When K4Si23 clathrate is calculated with LAK, the lattice parameter a is 10.307 Å. When it is measured, a = 10.275 Å (clathrate I).